DFT results

Q: What does vdW-DF-cx give for Ta3Nb5Au2 in Amm2?
A: The calculated band gap is 0.0 eV.